Q: What does revTPSS give for Ta2Si in I4/mcm?
A: The theoretical energy band gap is 0.0 eV.
In the lab, it shows a band gap of 0 eV (metallic, no gap).

Task: estimate the DFT (PBEsol) result for K3NaCr2O8 in P-3m1 (+3% uniaxial strain along [0001]).
Answer: theoretical energy band gap 2.9 eV

Q: What does RPBE give for a free-standing 2D crystal of RuNiCl6 (-1% in-plane biaxial strain)?
A: The theoretical energy band gap is 0.4 eV.

Q: What does GW (G₀W₀@PBE) give for K2NaCl3 in I4/mmm?
A: The theoretical energy band gap is 7.7 eV.